{"compound": "Al₂PAs", "space_group": "R3m", "method": "PET-OMat-S+D3(BJ) (machine-learned potential)", "bulk modulus B [GPa]": 81}
{"compound": "Ga₂AlP₂As", "space_group": "Cm", "method": "PET-OMAD-S (machine-learned potential)", "bulk modulus B [GPa]": 74}
{"compound": "SrCd₂PbTeSe₃", "space_group": "Pm", "method": "PET-OMAD-S (machine-learned potential)", "bulk modulus B [GPa]": 40}
{"compound": "Si₆C₄SnGe", "space_group": "Cm", "method": "PET-MAD-S 1.6 (machine-learned potential)", "bulk modulus B [GPa]": 117}
{"compound": "NbRhSn half-Heusler", "method": "PET-OMAD-S (machine-learned potential)", "bulk modulus B [GPa]": 154}
{"compound": "Ga5P4As", "space_group": "I-4", "method": "PBEsol", "bulk modulus B [GPa]": 82}
{"compound": "Ba2MgSeO6", "space_group": "Fm-3m", "method": "PBEsol", "bulk modulus B [GPa]": 128}
{"compound": "SrCaCu₂Ga₂", "space_group": "P3̄m1", "method": "MACE-MPA-0 (machine-learned potential)", "bulk modulus B [GPa]": 39}
{"compound": "BaBiBO₄", "space_group": "C2/m", "method": "PBEsol", "bulk modulus B [GPa]": 52}
{"compound": "CaHgSe2", "space_group": "R-3m", "method": "AM05", "remark": "doubtful: the cell is unstable against strain in DFT", "bulk modulus B [GPa]": 61}
{"compound": "V₃PtN", "space_group": "Pm3̄m", "method": "PBEsol", "bulk modulus B [GPa]": 273}
{"compound": "Y₂LuAlO", "space_group": "P4/mmm", "method": "MACE-MPA-0 (machine-learned potential)", "bulk modulus B [GPa]": 78}
{"compound": "BaBeSbH", "space_group": "P3m1", "method": "PET-OMat-S (machine-learned potential)", "bulk modulus B [GPa]": 45}
{"compound": "K₃MgCdBiO₆", "space_group": "C2", "method": "PBEsol", "bulk modulus B [GPa]": 84}
{"compound": "HfCrSi₂C₄", "space_group": "P3m1", "method": "SevenNet-0 (machine-learned potential)", "remark": "doubtful: the cell is unstable against strain in DFT", "bulk modulus B [GPa]": 200}
{"compound": "CaSn₂", "space_group": "Cmcm", "method": "PBEsol", "bulk modulus B [GPa]": 45}
{"compound": "Zn₃Cd₃Se₂Te₄", "space_group": "P3m1", "method": "PET-MAD-S 1.6 (machine-learned potential)", "bulk modulus B [GPa]": 44}
{"compound": "BeCd₃STe₃", "space_group": "R3m", "method": "PET-OMat-S (machine-learned potential)", "bulk modulus B [GPa]": 42}
{"compound": "La₂Al₂Te", "space_group": "R3̄m", "method": "PET-MAD-S 1.6 (machine-learned potential)", "bulk modulus B [GPa]": 56}
{"compound": "ZrPtNi₄", "space_group": "F4̄3m", "method": "EAM (force field)", "bulk modulus B [GPa]": 190}
{"compound": "Hg7SeTe6", "space_group": "R3m", "method": "PBEsol", "bulk modulus B [GPa]": 43}
{"compound": "NbAuAl", "space_group": "P63/mmc", "method": "SevenNet-l3i5 (machine-learned potential)", "bulk modulus B [GPa]": 171}
{"compound": "Ir₂PtCuAl₄", "space_group": "C222", "method": "MACE-MPA-0 (machine-learned potential)", "bulk modulus B [GPa]": 191}
{"compound": "Rh₃Ga", "space_group": "P6₃/mmc", "method": "PET-MAD-S 1.6 (machine-learned potential)", "bulk modulus B [GPa]": 222}
{"compound": "Li3Nb3FeOs2Sn3", "space_group": "Imm2", "method": "MACE-MPA-0 (machine-learned potential)", "bulk modulus B [GPa]": 177}
{"compound": "BaAgSn", "space_group": "P4/nmm", "method": "PET-OMat-S (machine-learned potential)", "bulk modulus B [GPa]": 31}
{"compound": "Cu2MnZrTe4", "space_group": "Fmm2", "method": "r2SCAN", "bulk modulus B [GPa]": 50}
{"compound": "SnTiSe2Te2", "space_group": "P2/m", "method": "rVV10", "bulk modulus B [GPa]": 31}
{"compound": "EuScZn4", "space_group": "Pmmm", "method": "HSE06", "bulk modulus B [GPa]": 50}
{"compound": "TaTiCN", "space_group": "Imm2", "method": "PBEsol", "bulk modulus B [GPa]": 286}
{"compound": "Mg₃Y₆Al₂In", "space_group": "Immm", "method": "HSE06", "bulk modulus B [GPa]": 56}
{"compound": "LiAg2In3O6", "space_group": "C2/m", "method": "MACE-MPA-0 (machine-learned potential)", "bulk modulus B [GPa]": 96}